Q: What does r²SCAN give for InNi3Sn2 (space group No. 191) ((0001) biaxial strain, ε = -3%)?
A: The volume is 16.3 Å³ per atom.

Task: estimate the rVV10 result for Br4Hf (space group No. 13).
Answer: highest zone-centre vibration of the computed cell 241.0 cm⁻¹

Q: What does DFT-LDA give for Cs2HgTe2 (space group No. 139)?
A: The energy of formation is -0.71 eV per atom.

Q: What does PET-OMat-S+D3(BJ) (machine-learned potential) give for Ag2KPSe4 (space group No. 121)?
A: The volume is 25.1 Å³ per atom.